1. 4H-SiC, oxygen-sulfur pair (Oᵢ–S(C)), 4H, q = 0, Cs symmetry: r2SCAN meta-GGA (remark: the structure may be metastable in r2SCAN) mean O–Si distance (defect O to 3 Si neighbours) 1.743 Å, total spin magnetic moment 0 Bohr magnetons